Calculated properties

* tetragonal Cu4Ni [I4/m]: LDA (remark: doubtful: it includes the strain energy of another functional's geometry) ΔEf 0.01 eV/atom
* monoclinic IrFe2(100) [C2/m], slab thickness = 8.3 Å: r²SCAN surface formation energy 2.81 J/m²
* Mo2SSe2Te, Br_{S} in a sheet, doped with 25% bromine: HSE12s (remark: doubtful: the k-mesh, or the interpolation on it, may be too coarse) ionization potential (IP) 4.56 eV
* orthorhombic WNb2TaP4 [Pmm2], N_{i}[0], 32-atom supercell: AM05 (remark: doubtful: the average over energy may be far from the value at the Fermi level itself, and can even change the other way) DOS near EF (about ±0.4 eV) 0.342 states/eV per atom
* SnAu [Pm-3m]: PBEsol ΔEf -0.05 eV/atom [lab value: SnAu (NiAs type, P63/mmc): formation enthalpy -30.1 kJ/mol (298 K)]
* tetragonal ZnIr2Cr(110) [P4/mmm], slab thickness = 5.8 Å: PBEsol+SOC (remark: doubtful) net spin moment 0.20 Bohr magnetons per atom
* rhombohedral Hf6C5 [R-3m], Nb_{Hf} (site 2 of 3), substituted fraction x = 1/18: HSE06 (remark: doubtful: it includes the strain energy of another functional's geometry) ΔE_sub 0.70 eV
* triclinic Bi2Mg2Sr [P-1], Y_{Sr}, substituted fraction x = 1/5: r²SCAN cell parameter a 4.671 Å, lattice parameter b 4.675 Å, lattice constant c 7.497 Å, mean distance between the dopant and its 6 nearest neighbours 3.420 Å, per-atom volume change ΔV/V0 -2.131 %
* tetragonal AgAu2Mg2(100) [P4/mbm], slab thickness = 11.2 Å: PBEsol surface formation energy 1.20 J/m²
* tetragonal InRh2Mn [P4/mmm], Sn_{In}, biaxial ε∥ = -1% on (001), doping level 1/8: PBEsol cell parameter a 3.059 Å, lattice constant c 6.268 Å, mean distance between the dopant and its 14 nearest neighbours 2.881 Å, per-atom volume change ΔV/V0 -0.040 %
* BaSi2 [P4332]: r²SCAN cell parameter a 6.737 Å [lab value: a = 6.715 Å (SrSi2 type)]
* monoclinic ZnAg2SiO4 [Pc], S_{O} (site 1 of 4), substituted fraction x = 1/16: HLE16 computed width of the largest electronic gap close to EF 2.349 eV, computed energy gap between occupied and unoccupied states 2.349 eV